When LaCoGa5 (space group P4/mmm) is calculated with r2SCAN, the V/N is 18 Å3/atom.